Calculations on tetragonal ordered CdS₀.₄Se₀.₆ [I4/mmm] (-3.6% uniaxial strain along [001]) with WC yield a cell volume per atom of 21.1 Å³/atom. With HSE06, we obtain for Al4C2SSe [I-4] a conduction-band effective mass of 0.31 m₀. Calculations on tetragonal MoBaS₄ [I4₁/a] (+2.4% biaxial strain in the (001) plane) with r²SCAN yield a strain energy Es of 4.411 meV per atom and an average in-plane stress (tensile positive) of 1.036 GPa. With HSE06, we obtain for monoclinic Pb₅Ge₄Si₇ [Pm] a density of states within about 0.4 eV of the Fermi energy of 0.167 states/eV per atom. With PBEsol, we obtain for orthorhombic Co₁₀RhPd₅ [C222] a cell volume per atom of 12.1 Å³/atom. With evGW0@r2SCAN, we obtain for rhombohedral ordered GaTe₀.₅S₀.₅ [R3m] (-3% uniaxial strain along [1-100]) a calculated band-gap energy of 1.64 eV. Calculations on CoCu2 [P-3m1] (-3% biaxial strain in the (0001) plane) with PBEsol yield a density of states within about 0.2 eV of the Fermi energy of 0.747 states/eV per atom, a mean Fermi speed of 3.995 10⁵ m/s, a spin polarization ratio near the Fermi energy of -48.65 %, a highest spin magnetic moment among all atomic sites of 1.410 μ_B, a magnetocrystalline anisotropy per atom (positive favours an easy axis over an easy plane) of 0.010 meV per atom and a Ku of 0.146 MJ/m³. Calculations on ZrTi2NiSi4 [Pm] (-2.4% biaxial strain in the (001) plane) with PBEsol yield a calculated band-gap energy of 0.00 eV. With MACE-MPA-0 (machine-learned potential), we obtain for tetragonal AgMoZr₂ [P4/mmm] an E_form of -0.09 eV per atom. With r²SCAN, we obtain for tetragonal ordered Sr₀.₅Ca₀.₅HfO₃ [P4/mmm] (remark: doubtful) a directionally averaged hole effective mass (harmonic mean) of 1.257 m₀. Calculations on orthorhombic AlCoRuMo [Pmmm] (on the lattice of TaRuCoAl) with r²SCAN yield a total magnetic moment per atom of 0.46 μB/atom. Calculations on rhombohedral SrGeCl₆ [R-3m] with r²SCAN yield a C11 of 8.59 GPa, a C12 of 4.49 GPa, a C13 of 18.20 GPa, a C33 of 77.06 GPa and a C44 of 12.69 GPa.